compound; symmetry; system; experiment; theory; remark; result
Sc2GaAl2N5; I-4m2; -; -; PET-OMat-S+D3(BJ) (machine-learned potential); without LO-TO splitting; highest zone-center phonon frequency 766 cm⁻¹
BaAlGe; P-6m2, No. 187; -; -; PBEsol; -; volume 27.5 Å³ per atom
NbRu5Al4; P4/mmm, No. 123; 1.5 GPa; -; MS-B86bl; -; density of states within about 0.2 eV of the Fermi level 0.597 states/eV per atom
SnReTe4; P2/m, No. 10; -; -; LDA; -; density of states within about 0.2 eV of the Fermi level 0.526 states/eV per atom
Sr3Mo2Se7; I4/mmm; -; -; PBEsol; -; net magnetic moment 0.24 μB per atom
NbSn3S2Se6; P2/m, No. 10; uniaxial ε_[001] = -1.5%, ε⊥ = 0; -; rev-vdW-DF2; -; "density of states within about 0.4 eV of the Fermi level 0.295 states/eV per atom; energy relative to the unstrained cell 2.002 meV/atom; uniaxial stress, positive in tension -1.615 GPa"
RuCuZn2; P4/mmm; -; -; RPA@r2SCAN; -; energy relative to the Fm-3m order 18.65 meV/atom
L12 Fe3Ge; -; [001] axis strained uniaxially by +1%; -; r2SCAN; doubtful; "energy relative to the unstrained cell -0.045 meV/atom; uniaxial stress, positive in tension 1.094 GPa"
Ir2Rh3Ag; P3m1, No. 156; [0001] axis strained uniaxially by +1.5%; -; PBEsol+SOC; -; calculated band gap 0.00 eV
scheelite-type NaO4I; -; biaxially strained by +1% in the (001) plane; -; LDA; -; "energy relative to the unstrained cell 0.750 meV/atom; mean in-plane stress, positive in tension 0.891 GPa"
HfMnRhFe; P-42m, No. 111; -; -; SevenNet-l3i5 (machine-learned potential); -; "highest zone-centre vibration of the computed cell 243.0 cm⁻¹; energy relative to the F-43m order -38.95 meV/atom"
Pb4SnS3Se2; I4/mmm, No. 139; (110) in-plane biaxial strain of +3.6%, no out-of-plane cell relaxation; -; r2SCAN; -; "energy relative to the unstrained cell 26.47 meV/atom; mean in-plane stress, positive in tension 3.646 GPa"
TaNbC2; P-6m2; at 5 GPa; -; HSE06; -; "density of states within about 0.2 eV of the Fermi level 0.282 states/eV per atom; mean Fermi velocity 6.815 10⁵ m/s"
ZrVTi2Si4; Pmmm, No. 47; -; -; PBEsol; -; density of states within about 0.2 eV of the Fermi level 0.549 states/eV per atom
Ca2NiN2; C2/m, No. 12; [010] axis strained uniaxially by +1%; -; PBEsol; -; "density of states within about 0.2 eV of the Fermi level 0.397 states/eV per atom; energy relative to the unstrained cell 0.763 meV/atom; uniaxial stress, positive in tension 1.699 GPa"
SrHfTeO6; P312, No. 149; -; -; PBEsol; -; formation energy -2.49 eV per atom
KSeO4; P-1, No. 2; [100] axis strained uniaxially by +2.25%; -; HSE06; -; volume 18.4 Å³ per atom
LaInH6; R-3m, No. 166; -; -; r2SCAN; -; formation energy -0.05 eV per atom
La2Mg5Si3; P4mm, No. 99; -; -; BEEF-vdW; -; volume 22.8 Å³ per atom
PbSiO3; Pmmn; on the lattice of PbCO3; unstrained PbSiO3 (monoclinic): refractive index 1.961 (at 589 nm, single value); HSE06+BSE; -; "reflectance at 589 nm 16.52 %; refractive index at 589 nm 2.369"
GdCo2Ge2; I4/mmm, No. 139; -; -; PBEsol+DMFT; -; "largest lasting moment of a d shell in the paramagnet 0.201 μB; largest instantaneous moment of a d shell 1.413 μB; mass enhancement of the quasiparticles 1.322"
rutile MoO2; P42/mnm; -; -; PBEsol; doubtful: the cells may differ in a second way, such as a distortion that only some of them made, so their differences needn't come from the stated change; net magnetic moment 0.62 μB per atom
Pd4Ni; I4/mmm, No. 139; -; -; r2SCAN; -; net magnetic moment 0.43 μB per atom
NaIn3As2Se2; P-4m2, No. 115; lattice parameters set to CuIn3As2Se2 values; -; PBE0; -; calculated band gap 2.19 eV